- ZnIrBr6 (No. 148): SevenNet-l3i5 (machine-learned potential) compression modulus 26 GPa
- Sc4SnTe3 (No. 221), in the Sc4GeTe3 lattice: GAM compression modulus 65 GPa